formula  space group  case  method  remark  result  observed
iridium tetrafluoride  Fdd2  -  LDA  -  electronic DOS in a window of about ±0.2 eV centered on the Fermi energy 0.744 states/eV per atom; spin polarisation in the vicinity of the Fermi level -82.10 %  -
manganese disulfide  P63mc  (0001) in-plane biaxial strain of -1.2%  optPBE-vdW  -  electronic DOS in a window of about ±0.2 eV centered on the Fermi energy 0.360 states/eV per atom; spin polarisation in the vicinity of the Fermi level -20.05 %; maximum local spin moment 2.826 Bohr magnetons; ⟨σ_∥⟩ (tension positive) -1.148 GPa  unstrained MnS2 (Pa-3): ordered moment = 5 μB (for Mn, 4.2 K)
TiIrRhAl  I-4m2  -  LDA  -  electronic DOS in a window of about ±0.2 eV centered on the Fermi energy 0.293 states/eV per atom; average v_F 5.809 10⁵ m/s  -
Y2CoIr2Pd intermetallic  C2/m  -  HSE06  not the ground state  electronic DOS in a window of about ±0.2 eV centered on the Fermi energy 0.367 states/eV per atom; spin polarisation in the vicinity of the Fermi level -14.31 %; maximum local spin moment 2.094 Bohr magnetons  -